DFT results

cubic indium oxide In2O [Pn-3m]; GGA-PBE (remark: doubtful); density 6.012 g/cm³ [measured: In2O (phase not stated): density = 6.99 g/cm³]
rhombohedral lithium silver copper arsenide Li4AgCuAs2 [R3m]; GGA-PBE; density 4.938 g/cm³; average distance from each atom to its closest neighbor 2.616 Å; lattice constant a 4.359 Å; length of lattice vector c 21.39 Å; ⟨d⟩ from the As site to its 14 NNs 2.850 Å
rhombohedral lanthanum scandium yttrium oxide LaSc2YO6 [R32]; GGA-PBE; density 5.218 g/cm³; average distance from each atom to its closest neighbor 2.136 Å; lattice constant a 5.733 Å; length of lattice vector c 13.88 Å; ⟨d⟩ from the Y site to its 3 NNs 2.207 Å
hexagonal tin germanide SnGe [P63/mmc]; GGA-PBEsol; density 6.697 g/cm³; average distance from each atom to its closest neighbor 2.875 Å; lattice constant a 3.992 Å; shortest Sn–X distance (X any atom) 2.875 Å
GeO2 [C2]; GGA-PBEsol; density 2.946 g/cm³; b 12.74 Å; length of lattice vector c 5.164 Å; angle β between the conventional lattice vectors a and c 114.1 degrees [measured: GeO2 (rutile, P42/mnm): density = 6.286 g/cm³ (293 K, X-ray)]
PbZn5S2Se4 [Cm]; GGA-PBEsol; density 5.467 g/cm³; average distance from each atom to its closest neighbor 2.411 Å; lattice constant a 17.57 Å; b 3.970 Å; length of lattice vector c 8.043 Å; angle β between the conventional lattice vectors a and c 98.21 degrees
rhombohedral GeBi2Se4 [R-3m]; rev-vdW-DF2; density 7.453 g/cm³; average distance from each atom to its closest neighbor 2.814 Å
monoclinic silver gallium chloride AgGaCl4 [C2/m]; PBE+D3(BJ); density 3.843 g/cm³; average distance from each atom to its closest neighbor 2.430 Å; lattice constant a 11.77 Å; b 3.602 Å; length of lattice vector c 6.729 Å; angle β between the conventional lattice vectors a and c 104.7 degrees
monoclinic Mg4SSe3 [Cm], ordering with Cm symmetry, 42% of pairs unlike; GGA-PBEsol; density 3.018 g/cm³; average distance from each atom to its closest neighbor 2.511 Å
trigonal SnPb3C2Ge2 [P3m1]; GGA-PBE; density 7.984 g/cm³; average distance from each atom to its closest neighbor 2.518 Å; lattice constant a 3.622 Å; length of lattice vector c 16.65 Å; average distance from the Pb site to its first coordination shell 2.806 Å
monoclinic SnSi3Ge4 [Pm]; r2SCAN meta-GGA; density 4.463 g/cm³; average distance from each atom to its closest neighbor 2.422 Å
triclinic indium gallium aluminum antimonide InGaAlSb3 [P1], ordering with P1 symmetry, 62% of pairs unlike; GGA-PBEsol; density 5.194 g/cm³; average distance from each atom to its closest neighbor 2.688 Å; lattice constant a 8.865 Å; b 9.898 Å; length of lattice vector c 9.908 Å